Calculations on P_S in demicheleite-(I) (BiSI) in Pnma, orthorhombic (1 in 8) with PBE+D3(BJ) yield a net spin moment of the cell of 1 μB and a largest spin moment on one atom of 0.213 μB.
Calculations on Ta_Nb (next to 2 C and 4 N) in Nb2Hf2CN3 in Pm, monoclinic (1 in 8) with PET-OMat-S (machine-learned potential) yield a substitution energy of -0.08 eV.
With DFT (PBE), we obtain for a neutral N vacancy in AlBNP in P3m1 (under -1% of biaxial strain in the (0001) plane (on the ordered crystal's own axes), 36-atom cell) (remark: doubtful) a net spin moment of the cell of 0.480 μB and a largest spin moment on one atom of 0.075 μB.
Calculations on the Ti2ZrN2O (110) surface in I4mm, tetragonal (10.9 Å film) with r2SCAN meta-GGA yield a surface energy of 1.24 J/m².